First-principles data

Task: estimate the PBEsol result for neutral Li_i in B1 NaH (supercell size: 32 atoms).
Answer: displacement d_max of the most displaced host atom 0.396 angstrom

Q: What does PBE give for hexagonal NbSi2?
A: The average DOS within approximately ±0.2 eV of the Fermi level is 0.391 states/eV per atom.

Q: What does mBJ give for B_C in MgC2 (I4/mmm, no. 139) (substitution level 1/16)?
A: The total spin magnetic moment of the cell is 1 Bohr magnetons and the max. atomic spin moment ms is 0.477 Bohr magnetons.

Task: estimate the PBEsol result for a (11-20) slab of Ge3C (R3m, no. 160) (slab thickness = 3.6 Å).
Answer: EA 4.2 eV